## Au2Be (I4/mmm)
PBEsol + Boltzmann transport results
remark: the same calculation in r2SCAN missed its lab check
a-axis phonon-limited resistivity at 373 K: 8.67 μΩ cm
phonon-limited electrical resistivity along c at 373 K: 8.87 μΩ cm
direction-averaged phonon-limited resistivity at 373 K: 8.74 μΩ cm

## SrNi3Ge2 (P63/mmc)
r²SCAN with spin–orbit coupling + Boltzmann transport results
remark: the same calculation in r2SCAN missed its lab check
a-axis phonon-limited resistivity at 373 K: 11.1 μΩ cm
phonon-limited electrical resistivity along c at 373 K: 289 μΩ cm
direction-averaged phonon-limited resistivity at 373 K: 16.3 μΩ cm

## ditantalum silicide (Ta2Si) (I4/mcm)
RPBE + Boltzmann transport results
remark: the same calculation in r2SCAN missed its lab check
a-axis phonon-limited resistivity at 373 K: 59.5 μΩ cm
phonon-limited electrical resistivity along c at 373 K: 38.8 μΩ cm
direction-averaged phonon-limited resistivity at 373 K: 50.5 μΩ cm

## gamma-MoNi3, cell chosen so that a < b
r²SCAN with spin–orbit coupling + Boltzmann transport results
remark: the same calculation in r2SCAN missed its lab check
a-axis phonon-limited resistivity at 373 K: 62.9 μΩ cm
phonon-limited electrical resistivity along b at 373 K: 13.1 μΩ cm
phonon-limited electrical resistivity along c at 373 K: 81.3 μΩ cm
direction-averaged phonon-limited resistivity at 373 K: 28.7 μΩ cm

## CaPd5 (P6/mmm)
RPBE + Boltzmann transport results
remark: the same calculation in r2SCAN missed its lab check
a-axis phonon-limited resistivity at 373 K: 29.9 μΩ cm
phonon-limited electrical resistivity along c at 373 K: 22.3 μΩ cm
direction-averaged phonon-limited resistivity at 373 K: 26.9 μΩ cm

## delta-AuSn
PBEsol + Boltzmann transport results
remark: the same calculation in r2SCAN missed its lab check
a-axis phonon-limited resistivity at 373 K: 12.2 μΩ cm
phonon-limited electrical resistivity along c at 373 K: 17.1 μΩ cm
direction-averaged phonon-limited resistivity at 373 K: 13.5 μΩ cm

## TiAl3-type TaNi3
r²SCAN with spin–orbit coupling + Boltzmann transport results
remark: the same calculation in r2SCAN missed its lab check
a-axis phonon-limited resistivity at 373 K: 11.4 μΩ cm
phonon-limited electrical resistivity along c at 373 K: 15.4 μΩ cm
direction-averaged phonon-limited resistivity at 373 K: 12.5 μΩ cm

## hexagonal ReB2 (P63/mmc)
r²SCAN with spin–orbit coupling + Boltzmann transport results
remark: the same calculation in r2SCAN missed its lab check
a-axis phonon-limited resistivity at 373 K: 17.7 μΩ cm
phonon-limited electrical resistivity along c at 373 K: 4.16 μΩ cm
direction-averaged phonon-limited resistivity at 373 K: 8.48 μΩ cm